r2SCAN+rVV10 run on bare Pt(111), tetrakis(dimethylamido)hafnium adsorbed on a full inhibitor layer of butylphosphonic acid (bound by BuPO3H2 → PC4H10O3* + ½ H2; 4.8 per nm²), less one molecule per cell,, 1.67 nm² cell (remark: the reference layer relaxed to a lower form) finished: shortest distance from the molecule's Hf to an inhibitor's O = 2.39 angstrom, height of the precursor Hf atom above the topmost heavy atom of the undisturbed layer = 2.3 angstrom, net charge of the adsorbed molecule by Bader charge analysis = 0.61 e